{"compound": "cubic Pd2LiSb", "space_group": "Fm-3m, #225", "method": "r²SCAN+rVV10", "energy of formation [eV/atom]": -0.61}